Computed values

Tl₂UPuS₄ (P2/m, No. 10) by r²SCAN+rVV10 → DOS at the Fermi level 0.32 per eV per atom
HfZr₅Ru₄ (P4/mmm, No. 123) by DFT-r2SCAN → Hf-site Vzz 15.6 ×10²¹ V/m², Hf quadrupolar asymmetry parameter ηQ 0.00, magnitude of the Hf quadrupole coupling constant 1275 MHz, highest NQR transition frequency for Hf 273 MHz
Zn2In3Ga4 (P-1) by DFT-r2SCAN (remark: metallic, and in good metals electrons carry most of the heat) → bulk/shear modulus ratio 3.68, longitudinal wave velocity 2.92 km s⁻¹, transverse sound velocity 1.30 km s⁻¹, mean sound speed 1.47 km s⁻¹, Debye temperature (ΘD) 157 K, glass limit of κ_lat 0.40 W/mK
IrSi₃As₂ (P1, No. 1) by r²SCAN with spin–orbit coupling → VB spin splitting 38 meV, spin splitting of the conduction band 7 meV, conduction-band spin-splitting coefficient α 0.27 eV Å
Ca₂NpS₄ (Pbam, No. 55) by DFT-r2SCAN → mean Ca Bader volume 13.9 Å3, mean Np Bader volume 19.0 Å3, mean S Bader volume 31.0 Å3
TmSbO4 (P21/c) by DFT-r2SCAN → ΔEf -2.68 eV/atom
CdSn2Cl6 (C2/m) by DFT-HSE06 → calculated electronic band gap 3.73 eV
Li2Ag2Al (C2/m) by DFT-r2SCAN → volume-normalised absorption cross-section of a small spherical particle in water over 400–700 nm 48 μm²/μm³, volume-normalised absorption cross-section of a small spherical particle in water over 700–1350 nm 2.8 μm²/μm³